First-principles data

With DD-PBE0 on HSE06 geometries, we obtain for Fe on Ga's site next to S on N's site in wurtzite GaN (P63mc) (charge 0, spin 2, about Cs symmetry, nucleus: Ga with 4 N at 1.91 to 1.97 Å, 3.15 Å from the atom with the most spin, mean of 2 alike) (remark: the isotropic part lacks core polarization) an isotropic ⁶⁹Ga hyperfine coupling a of 15.8 MHz and an axial ⁶⁹Ga hyperfine coupling b (A∥ = a + 2b) of 0.94 MHz.